the reaction IrF6(g) + (CH3)2NNH2(g) → Ir(s) + 2 HCN(g) + 6 HF(g) by ωB97M-V with measured sublimation enthalpies (remark: this method missed its lab check) -> reaction enthalpy at 298 K -5.27 eV
gas-phase reaction Ge2H6 + HF → GeH2(GeH3)F + H2 by PBE0-D3(BJ) -> magnitude of the transition state's imaginary frequency 1115 cm-1, F-H distance in the transition state (breaking bond) 1.285 Å, Ge-H distance in the transition state (breaking bond) 1.861 Å, H-H distance in the transition state (forming bond) 0.913 Å, Ge-F distance in the transition state (forming bond) 2.101 Å